First-principles data

Formula & Space group & Theory & Result \\
\hline
C$_{12}$H$_{26}$Br$_{2}$N$_{2}$O$_{2}$ & P-1, #2 & r2SCAN+rVV10 shifted to the HSE06 gap & long-wavelength index of refraction 1.64; ε$_{inf}$ 2.69; n at 589 nm 1.66; birefringence in the long-wavelength limit 0.023; Δn(589 nm) 0.025; constringence 55 \\
UH2Te & Pmmn & r2SCAN meta-GGA & b-axis hole effective mass 0.26 m_0; effective mass of holes in the c direction 0.44 m_0; hole eff. mass (a direction) 1.7 m_0 \\
CoNiSb$_{6}$ & C2/m, #12 & r2SCAN meta-GGA & density of states at the Fermi level 0.40 per eV per atom \\
Al$_{4}$SnSe$_{7}$ & Pc, #7 & r2SCAN+rVV10 & average Al Bader charge 2.22 e; average Sn Bader charge 0.95 e; average Se Bader charge -1.40 e \\
CoTaO4 & P2/c & HSE06 hybrid DFT & theoretical band gap 3.22 eV \\
Mg$_{3}$Au$_{8}$ & C2/m, #12 & r2SCAN meta-GGA & bulk modulus K 123 GPa \\
C$_{11}$H$_{10}$O$_{5}$ & P2$_{1}$, #4 & r2SCAN+rVV10 & enthalpy of formation -0.44 eV/atom \\
Sr2AgAuSb2 & P-6m2 & r2SCAN+rVV10 & Im ε$_{inter}$ at ħω = 3 eV 12; Im ε$_{inter}$ at ħω = 5 eV 6.1 \\